r²SCAN gives ZnIn₂Ga₂O₇ (space group P6₃mc) a formation energy of -1.92 eV/atom.

r2SCAN+rVV10 gives Ti₂CBr₂ (space group R-3m) a calculated density of 5.16 g/cm3, an energy relative to competing phases of -52 meV atom⁻¹, an E_coh per atom of 5.38 eV/atom and a DOS at E_F of 0.24 per eV per atom.

r2SCAN+rVV10 gives InSbO₄ (space group P2₁/c) a calculated density of 6.86 g/cm3 and an E_coh per atom of 4.60 eV/atom. In experiments on InSbO4 (monoclinic), the density is 6.89 g/cm³.

GGA-PBE gives the (10-12) face of BaCu₂ (space group P6/mmm) a work function φ of 2.36 eV.

r²SCAN predicts that BaMo₂As₂ (space group Immm) has an average volume per atom of 22.1 Å³/atom.

GGA-PBE predicts that Sr₃Pb (space group Pm-3m) has an average volume per atom of 40.1 Å³/atom.

PBEsol predicts that ZrO2: monoclinic ZrO2 with 3 O removed, in charge state +1, structure 14e62f has an energy difference ΔE with respect to the starting configuration of 0.06 eV.

HSE predicts that Li₂PdCl₆ (space group C2/m) has a theoretical energy gap of 2.72 eV.

optB86b-vdW gives Ga2Al2SeS5 (space group Pc) a formation energy of -0.89 eV/atom.

DD-r2SCANH gives Li2Ca2O3 (space group R-3m) a theoretical energy gap of 7.21 eV.

GGA-PBE predicts that the (100) face of LiBaCoGe (space group P2₁/m) (spin-restricted) has an E_surf of 0.40 J/m2.

r2SCAN+rVV10 gives Mg₂Zr₃ (space group P-3m1) a calculated density of 4.64 g/cm3, an energy relative to competing phases of 64 meV atom⁻¹, an E_coh per atom of 4.26 eV/atom and a DOS at E_F of 0.90 per eV per atom.